Simulation summary

Q: What does r²SCAN give for Gd₃Ag₄Cd₂ [Amm2, no. 38]?
A: The volume is 23.0 Å³ per atom.

Task: estimate the r²SCAN result for K₂NaAs [P6₃/mmc, no. 194].
Answer: volume 32.3 Å³ per atom